Lu2Sc2CS3 (space group Cmmm)
functional: LDA
remark: doubtful: it includes the strain energy of another functional's geometry
E_f: -1.8 eV atom⁻¹

ordered TiMnCoSn0.25Ge0.75 (space group P-43m, No. 215)
functional: PBEsol
E_f: -0.4 eV atom⁻¹

ordered BaSe0.2S0.6Te0.2 (space group Cm, No. 8)
functional: PBEsol
E_f: -2.0 eV atom⁻¹

Ga7N3Sb3As (space group P1, No. 1)
functional: PBEsol
E_f: -0.1 eV atom⁻¹

CaCuAs (space group P-6m2)
functional: HSE06
remark: doubtful: it includes the strain energy of another functional's geometry
E_f: -0.9 eV atom⁻¹

Ti9InGa2N3 (space group P-3m1)
functional: r2SCAN
E_f: -1.0 eV atom⁻¹

potassium lithium mercury fluoride (KLiHgF6) (space group P312, No. 149)
functional: PBEsol
E_f: -1.8 eV atom⁻¹

ordered Ni3Zn0.5Cd0.5O7 (space group R3, No. 146)
functional: PBEsol
E_f: -0.9 eV atom⁻¹